When K4HgCS in R3m (+1% biaxial strain in the (0001) plane) is calculated with HSE06, the calculated bandgap energy is 0.8 eV.
When YAlO3 in Pnma, No. 62 ([001] axis strained by +2%, remaining dimensions unchanged) is calculated with PBEsol, the calculated bandgap energy is 5.5 eV.
We ran GW (G₀W₀@PBE) on InScO3 in P3m1, No. 156 and found that its calculated bandgap energy is 3.1 eV.
When CaMg2PBi in P3m1 (+1.2% biaxial strain in the (11-20) plane) is calculated with GW (G₀W₀@LDA), the calculated bandgap energy is 0.9 eV.
We ran HSE06 on a two-dimensional crystal of Si3H (+1% in-plane biaxial strain) and found that its calculated bandgap energy is 1.5 eV.
When Ga3AlP4 in Amm2, No. 38 ((001) in-plane biaxial strain of +1.5%, no out-of-plane cell relaxation) is calculated with GW (G₀W₀@PBE), the calculated bandgap energy is 2.1 eV.
We ran GLLB-SC on a two-dimensional crystal of SnSe and found that its calculated bandgap energy is 1.4 eV.
When BaSrZr2O6 in Imm2 is calculated with BLYP, the calculated bandgap energy is 3.4 eV.
When K2NiCl4 in P4/mmm is calculated with PBEsol, the calculated bandgap energy is 0.6 eV.
When a two-dimensional crystal of CdSn3O4 (at the lattice parameters of MgSn3O4) is calculated with PBEsol, the calculated bandgap energy is 1.5 eV.
When GeSiO4 in Cmmm, No. 65 is calculated with HSEsol, the calculated bandgap energy is 4.6 eV.
We ran GW (G₀W₀@PBE) on cinnabar HgTe (under 2 GPa pressure) and found that its calculated bandgap energy is 0.8 eV. Experimentally, HgTe (phase not stated) at ambient pressure has a band gap of 0.0 eV (zero-gap material).
When ZnCdSeTe in Pmm2, No. 25 ([010] axis strained by +2%, remaining dimensions unchanged) is calculated with PBE+D4, the calculated bandgap energy is 0.5 eV.
When TiAl3O6 in R3 (on the lattice of YAl3O6) is calculated with LDA, the calculated bandgap energy is 0.0 eV.
When BaSrTi2O6 in Fm-3m, No. 225 is calculated with revPBE, the calculated bandgap energy is 1.9 eV. Experimentally, Ba0.5Sr0.5TiO3 (alloy, Pm-3m) has an optical gap of 3.05 eV (film, spin-coated at 5500 rpm on Si, annealed at 850 C, Tauc plot from reflectance).
When Ga6InAlN8 in P-42m (+0.5% biaxial strain in the (001) plane) is calculated with PBEsol, the calculated bandgap energy is 1.5 eV.